crystal	case	method	remark	Bader effective charge of the Nb being attacked [e]	AIM charge on the departing oxygen atom [e]	atoms-in-molecules (AIM) net charge of the molecule's oxygen [e]	AIM charge on the hydrogen atom being transferred [e]
a-Nb2O5	reaction Nb-O + H2O → Nb-OH + H-O of one molecule with one Nb-O bond, at one 1.91 Å bond picked as typical, with the attacked Nb bonded to 5 O, and the leaving O to 2 Nb at an angle of 151° to the bond, at the transition state	r2SCAN+rVV10	a learned potential made the glass; other bonds change too; the attacked bond doesn't fully break	2.70	-1.22	-1.28	0.61